When the (100) surface of WPt4Cu3 (I4/mmm) (5.8 Å thick film) is calculated with DFT (LDA), the vacuum work function is 5.29 eV.

We ran DFT-HSE06 on Y3Sc2In3N8 (Cm) and found that its calculated largest energy gap near the Fermi level is 2.060 eV and its calculated energy gap between occupied and unoccupied states is 2.060 eV.